Simulation summary

DD-PBE0 + transition-state theory with r2SCAN prefactors predicts that missing oxygen atom in amorphous In-Ga-Zn oxide with In, Ga and Zn in the atomic ratio 2:3:1 (174-atom sample no. 2) (remark: a learned potential made the glass; not checked against measurements; the highest saddle's energy is only estimated; corrected for the glass's own relaxation) has a log10 of the defect's diffusivity in cm²/s (at 100 °C, Fermi level at the conduction band minimum, with trapping at charge 0) of -31.3, a log10 of the defect's diffusivity in cm²/s (at 200 °C, Fermi level at the conduction band minimum, with trapping at charge 0) of -24.8, a log10 of the defect's diffusivity in cm²/s (at 300 °C, Fermi level at the conduction band minimum, with trapping at charge 0) of -20.6 and a log10 of the defect's diffusivity in cm²/s (at 400 °C, Fermi level at the conduction band minimum, with trapping at charge 0) of -17.7.
rev-vdW-DF2 gives Ta replacing one Si atom at a depth of 3.1 Å in Ni-terminated δ-Ni<sub>2</sub>Si(100) (axes b < a < c) (remark: this method missed its lab check on pure metals; reference state: metastable, as a structure with a displaced host atom lies lower) a segregation energy (from the like site 3.5 Å deep, negative if this site is favored) of -0.01 eV.
r2SCAN-D4//ωB97X-D3(BJ) gives the gas-phase dissociative electron attachment e⁻ + GeMe(NH2)2 → GeMe(NH2)⁻ + NH2 (remark: not checked against measurements) a thermochemical threshold energy at 0 K of 1.82 eV.
optB88-vdW//rev-vdW-DF2 gives the reaction SiClCH3* → SiCH3* + Cl* on Ru(0001) (remark: not checked against measurements) a reaction energy (each species adsorbed separately) of -0.70 eV.
r2SCAN+rVV10 predicts that tBuCOOH adsorbed on 4H-SiC(0001), with one OH on each top Si atom (coverage 1.02 per nm², intact) (remark: not checked against measurements; an idealized termination) has an adsorption energy (negative if bound) of -0.76 eV.
optB88-vdW//rev-vdW-DF2 predicts that atomic N adsorbed on Si-terminated C54-TiSi2(111) (remark: the same calculation in rev-vdW-DF2 missed its lab check) has a formation energy (against NH3(g) and H2(g)) of -0.49 eV.
HSE06 (partly with r2SCAN force constants) + T-matrix and Boltzmann transport gives a substitutional vanadium impurity at the silicon site in β-Si<sub>3</sub>N<sub>4</sub> (charge -1, 2 unpaired electrons, no free-carrier scattering, 1e20 defects/cm³) (remark: the same calculation in r2SCAN missed its lab check on dopants that give free carriers; the defect's scattering is probably a little low; leaves out scattering by the defect's spin or reorientation; this method makes the pure crystal's conductivity far too high) a lattice thermal conductivity at 300 K (perpendicular to c) of 67.1 W/(m K) and a lattice thermal conductivity at 300 K (along c) of 121 W/(m K).
transition-state theory on HSE06-D3(BJ)//r2SCAN+rVV10 with a CCSD(T) cluster correction gives the etch step (*O)3SiF + HCOOH(g) → (*O)2SiF(OCHO) + *OH (HCOOH breaking the Si-O back bond) on α-cristobalite SiO2(101) with 4.9 single silanols per nm² (1.63 nm² cell) (remark: r2SCAN+rVV10 missed its lab check on barriers) a log10 of the rate of crossing the barrier in s⁻¹ (from the gas at 1 Torr, per free site, 25 °C) of -12.9, a log10 of the rate of crossing the barrier in s⁻¹ (from the gas at 1 Torr, per free site, 250 °C) of -6.8, a log10 of the rate of crossing the barrier in s⁻¹ (from the gas at 1 Torr, per free site, 600 °C) of -3.4, a log10 of the rate constant of crossing the barrier in s⁻¹ (from the adsorbed state, 25 °C) of -12.0, a log10 of the rate constant of crossing the barrier in s⁻¹ (from the adsorbed state, 250 °C) of -1.5 and a log10 of the rate constant of crossing the barrier in s⁻¹ (from the adsorbed state, 600 °C) of 4.1.
RPBE//rev-vdW-DF2 predicts that CH<sub>3</sub>CH<sub>2</sub>CH<sub>2</sub>CH<sub>3</sub>(ads) → CH<sub>3</sub>CH<sub>2</sub>CH<sub>2</sub>CH<sub>2</sub>(ads) + H(ads) on TiN(100) with mixed N/Ti termination (remark: not checked against measurements) has a reaction energy (each species adsorbed separately) of 1.27 eV.
hybrid DFT (HSE06) gives an O vacancy (charge +1; the missing O was bonded to 3 Ga; nearest metals Ga at 1.9 Å, Ga at 1.9 Å, Ga at 2.2 Å, Ga at 2.9 Å and Zn at 3.4 Å) in melt-quenched amorphous InGaZnO<sub>4</sub> (quench rate 3 K/ps) (remark: not checked against measurements; a learned potential made the glass) an energy relative to the mean of the two neighbouring charge states (positive if this form is never stable) of 1.78 eV.
LC-ωPBE-D3(BJ)/SMD//B3LYP-D4 predicts that the reaction Si(OH)<sub>3</sub>-OZr(OH)<sub>3</sub> + HF (aqueous Si–O cleavage, Zr silicate cluster model) (3 further explicit waters, etchant at 1 mol/L, associative path) (remark: this method missed its lab check; the metal has fewer neighbors than in many solids, so may react far more easily than its film; the metal may hold too few waters; forms with a further bridge, which can be much lower, were left out) has a Gibbs energy barrier at 25 °C (largest rise from the reactants or any minimum reached first) of 67.3 kJ/mol and a log10 of the Eyring rate per bond in s⁻¹ (25 °C, 1 mol/L of etchant) of 1.0.
HSE06 on r2SCAN geometries gives an O atom (bonded to 4 Zn; 2.49 Å from the defect) at an O vacancy holding one H (charge +1; as H on metal; the missing O was bonded to 1 In and 3 Zn; nearest metals Zn at 1.9 Å, In at 2.1 Å, Zn at 2.3 Å, Zn at 2.8 Å and Zn at 3.2 Å) in amorphous ternary oxide containing indium and zinc in a mole ratio of 1 to 3 (remark: such values missed their lab check; a learned potential made the glass) a quadrupole coupling C_Q of ¹⁷O of 2.97 MHz.
RPBE//rev-vdW-DF2 gives the reaction RhH(PF3)2* + H* → Rh(PF3)2* + H2* on Rh(111) (remark: this method puts whole depositions too far uphill; a bond is so stretched that an adsorbate may be little more than its pieces; a ligand is bound by another atom than usual) a reaction energy (each species adsorbed separately) of 0.43 eV.
rev-vdW-DF2 predicts that the reaction Al(CH3)3* + TaCl5* → Al(CH3)3Cl* + TaCl4* on Al-terminated Al3Ta(110) (remark: further bonds break past the saddle) has a Ta-Cl distance in the transition state (breaking bond) of 3.25 Å, a Al-Cl distance in the transition state (forming bond) of 3.15 Å, a magnitude of the transition state's imaginary frequency (rigid slab) of 55 cm-1, a net Bader charge on the adsorbate in the transition state of -3.00 e and a zero-point correction to the forward barrier of 0.01 eV.
transition-state theory on ωB97M-V//r2SCAN+rVV10 gives the reaction [C2H3O2]* + MoO2Cl2 → Cl* + [C2H3O2]MoO2Cl* at a full inhibitor layer of acetic acid (bound by AcOH + OH* → C2H3O2* + H2O; 4.1 per nm²), less one molecule per cell, on a-TiO<sub>2</sub> (4.1 OH/nm²) (1.46 nm² cell, gas at 10 Pa) (remark: not checked against measurements; from a constrained structure, not a true saddle; one patch of a glass that a learned potential made; with estimated vibrations) a log10 of the rate constant of the reaction from the adsorbed state in s⁻¹ (400 °C) of 7.7.
detailed balance with unit sticking on r2SCAN+rVV10//rev-vdW-DF2 gives SiI3N(CH3)2 adsorbed on Si-terminated ZrSi2(021) (axes c < a < b) (remark: the same calculation in rev-vdW-DF2 missed its lab check on binding energies; some starts fell apart, so it may be short-lived) a log10 of the desorption rate constant in s⁻¹ (200 °C) of 8.4, a log10 of the desorption rate constant in s⁻¹ (300 °C) of 10.1 and a log10 of the desorption rate constant in s⁻¹ (400 °C) of 11.2.